Q: What does PBEsol give for the scandium gallium aluminum phosphide ScGaAlP3 (C222, no. 21)?
A: The volume is 22.0 Å³ per atom.

Q: What does r2SCAN give for a substitutional Ti impurity at the Zr site (3-fold site) in Zr3AlC2 MAX phase (1 in 24)?
A: The lattice constant a is 3.327 Å, the lattice constant c is 19.86 Å, the mean distance from the doped site to its 3 nearest neighbours is 2.139 Å and the change in volume per atom is -0.890 %.